Simulation summary

With ωB97M-V/C-PCM//B3LYP-D4, we obtain for the oxidation of the Si-C bond of Si(OH)2F-CH3, a molecular model of low-k SiOCH, by H2O2 with added F⁻ ion in aqueous solution (3 more explicit waters, c(etchant) = 1 mol/L, etchant preassembled, oxidation in multiple steps) (remark: this method missed its lab check) a Gibbs free energy of association of the separated reactants into the reactant complex at 25 °C of 2.0 kJ/mol, a free energy of activation from the separated reactants to the first transition state at 25 °C (Si–O bond formation with 2 hydrogen transfers) of 58.2 kJ/mol, a ΔG(separated reactants → intermediate adduct) at 25 °C of 54.0 kJ/mol and a G_rel of the product complex (25 °C, reference: infinitely separated reactants) of -329.9 kJ/mol. With LC-ωPBE-D3(BJ)/SMD//B3LYP-D4, we obtain for NH3-assisted hydrolysis of the Si–Ge bond in the SiGe cluster model Si(GeH3)2(OH)-GeH3 in aqueous solution (direct reaction in 1 M etchant without forming an adduct, 3 extra explicit solvent waters) (remark: this method missed its lab check) a Gibbs free energy of association of the separated reactants into the reactant complex at 25 °C of 15.5 kJ/mol, a Gibbs free energy of the first transition state (Si–O formation, Si–Ge cleavage and H transfer) relative to the separated reactants at 25 °C of 60.3 kJ/mol, a ΔG of the intermediate vs. separated reactants (bond broken, new group bound to the center, 25 °C) of 35.1 kJ/mol, a G(TS2) − G(separated reactants) for H transfer at 25 °C of 41.0 kJ/mol and a G_rel of the product complex (25 °C, reference: infinitely separated reactants) of -58.8 kJ/mol.